DFT (PBEsol) predicts that Ir2Au3 in Immm, no. 71 has a density of electronic states g(E) within roughly 0.4 eV on either side of the Fermi level of 1.148 states/eV per atom.

r2SCAN meta-GGA predicts that hexagonal MnNiGe in P6_3/mmc, no. 194 has a magnetization M of 1.22 μB per atom.

HSE06@PBE predicts that a 2D form of WSSe (untwisted bilayer, S facing a hollow of the other layer) (remark: doubtful) has an ionization energy of 4.45 eV.

DFT (PBE) gives Na2Sb2S3Se in Imm2, no. 44 an atomic volume of 23.3 A^3/atom.